According to PBE, Ga4PAs3 (space group Amm2, orthorhombic) (uniaxial [100] strain of +3.6%, laterally clamped) has a total energy per atom referenced to zero strain of 10.69 meV per atom and a uniaxial tensile stress (negative in compression) of 4.109 GPa. At the PBE0 level, cubic ScPb2TaO6 (space group Fm-3m) shows a computed minimum direct energy gap of 4.848 eV. At the PBE+D3(BJ) level, LaC6 (space group P63/mmc) (remark: doubtful: it includes the strain energy of another functional's geometry) shows a heat of formation of -0.19 eV atom⁻¹. According to PET-MAD-S 1.6+D3(BJ) (machine-learned potential), Bi4Te3SSe2 (space group Pm, monoclinic) (ε_[001] = -2%, uniaxial) has a total energy per atom referenced to zero strain of 0.989 meV per atom and a uniaxial tensile stress (negative in compression) of -0.523 GPa.